When the (010) surface plane of monoclinic VNbO5 (Cm, no. 8) (9.3 Å film) is calculated with r²SCAN, the ionization potential (IP) is 6.96 eV.
We ran HSE06@PBE on the (11-20) surface plane of rhombohedral ZnSiN2 (zinc silicon nitride) (R-3m, no. 166) (8.5 Å film) and found that its ionization potential (IP) is 6.18 eV.
When trigonal In2CO (P3m1, no. 156) is calculated with HSE06, the computed electronic band gap is 0.00 eV.
We ran LDA on the (100) surface of In2AlP3 (I-4m2) (6.1 Å film) and found that its ionization potential (IP) is 5.49 eV.
When cubic Zr4Sr3BaO12 (Im-3m, no. 229) is calculated with rigid-ion Morse (force field) (remark: doubtful: the cell and its end members may not have kept one structure), the energy of mixing ΔE_mix (reference states: BaZrO3 and SrZrO3, both in space group Pm-3m) is 0.015 meV atom⁻¹.
When the (110) surface of RuCo3Ni2 (Pmmm) (8.1 Å film) is calculated with LDA, the DOS near E_F (about ±0.2 eV) is 1.555 states/eV per atom, the spin polarisation in the vicinity of the Fermi level is -20.28 % and the maximum local spin moment is 1.664 μ_B.
When cubic Bi3Sr (Pm-3m, no. 221) is calculated with revPBE+D3(BJ) (remark: doubtful), the DOS near E_F (about ±0.2 eV) is 0.480 states/eV per atom and the avg. Fermi velocity v_F is 9.256 10⁵ m/s.
We ran MACE-MPA-0 (machine-learned potential) on the (100) surface of NaN3 (C2/m) (17.7 Å film) (remark: doubtful) and found that its surface energy σ is 0.28 J/m2.
We ran r²SCAN+SOC on the (110) surface plane of γ-copper(I) iodide (F-43m, no. 216) (19.0 Å film) (remark: doubtful: it includes the strain energy of another functional's geometry) and found that its surface energy σ is 0.14 J/m2.
We ran r²SCAN on Pt5NiGe3Si (Amm2) and found that its DOS near E_F (about ±0.2 eV) is 0.392 states/eV per atom.
When D019 GaTi3 is calculated with r²SCAN, the unit cell dimension a is 5.685 angstrom, the c is 4.617 angstrom, the crystallographic density D_x is 5.483 g/cc, the mean nearest-neighbor separation is 2.778 angstrom and the minimum interatomic distance is 2.768 angstrom. In experiments on GaTi3 (P63/mmc), a = 5.75, c = 4.636 Å (α2, D0_19).
When hexagonal CoAl (P-6m2, no. 187) is calculated with PBEsol, the magnetic moment is 0.29 μ_B/atom.
When a sheet of trigonal HfSSe (P3m1, no. 156) (1 layer) is calculated with r²SCAN+rVV10 (remark: doubtful), the ionization potential (IP) is 6.17 eV.
When a neutral Te vacancy (next to 2 Cd and 2 Mg) in MgCdHgTe3 (Imm2) (30-atom cell) is calculated with HSEsol, the computed largest gap near E_F is 1.579 eV and the computed E_gap (HOMO-LUMO) is 1.579 eV.
When a neutral Te vacancy (next to 2 Hg and 4 Pb) in Pb3HgSeTe3 (Amm2) (32-atom cell) is calculated with PBEsol, the computed E_gap (HOMO-LUMO) is 0.000 eV.
We ran LDA on cubic Sr4SeS3 (Pm-3m, no. 221) and found that its directionally averaged hole effective mass (harmonic mean) is 0.436 m₀, its Hill shear modulus is 35.40 GPa, its E_VRH is 87.72 GPa, its highest zone-center phonon frequency of the computed cell is 208.2 1/cm, its energy of mixing ΔE_mix (reference states: SrSe and SrS, both in space group Fm-3m) is 11.15 meV atom⁻¹ and its VRH Poisson's ratio is 0.239.